Within r2SCAN on HSE06 geometries, a nearest-neighbor Sr_Hf–Liᵢ pair in monoclinic HfO₂ (P2₁/c) (charge 0, spin 1/2, about C1 symmetry, nucleus: Sr with 7 O at 2.27 to 2.52 Å, part of the defect, 4.43 Å from the atom with the most spin) (remark: this charge is never the stable one; the isotropic part lacks core polarization) is found to have an a_iso(⁸⁷Sr) of -12.4 MHz and an axial hyperfine constant b(⁸⁷Sr) (with A∥ = a + 2b) of -3.12 MHz.
A Sr_Ga center in beta-Ga₂O₃ (C2/m) (charge 0, spin 1/2, on the Ga site with 6 O at a mean 2.00 Å, about C1 symmetry, nucleus: Sr with 7 O at 2.25 to 2.95 Å, part of the defect, 2.39 Å from the atom with the most spin) was studied in DD-PBE0 on HSE06 geometries (remark: a lower, rearranged state exists; the isotropic part lacks core polarization), where its a_iso(⁸⁷Sr) equals -5.43 MHz and its axial hyperfine constant b(⁸⁷Sr) (with A∥ = a + 2b) equals -4.83 MHz.
A Pt_Ti center in tetragonal SrTiO₃ (charge +1, spin 1/2, about C1 symmetry, nucleus: Sr with 12 O at 2.64 to 2.86 Å, 3.38 Å from the atom with the most spin) was studied in DD-PBE0 on HSE06 geometries (remark: some of the distortion may be the host's own; the isotropic part lacks core polarization), where its a_iso(⁸⁷Sr) equals -0.95 MHz and its axial hyperfine constant b(⁸⁷Sr) (with A∥ = a + 2b) equals -0.38 MHz.
Within PBEsol on HSE06 geometries, a nearest-neighbor Sr_Hf–V_O pair in HfZrO₄ (Pc) (polar orthorhombic phase, Hf and Zr in alternate (001) planes, charge -1, spin 1/2, on the O site with 2 Hf and 1 Zr at a mean 2.11 Å, about C1 symmetry, nucleus: Sr with 7 O at 2.33 to 2.89 Å, part of the defect, 3.67 Å from the atom with the most spin) (remark: the isotropic part lacks core polarization) is found to have an a_iso(⁸⁷Sr) of -58.2 MHz and an axial hyperfine constant b(⁸⁷Sr) (with A∥ = a + 2b) of -6.17 MHz.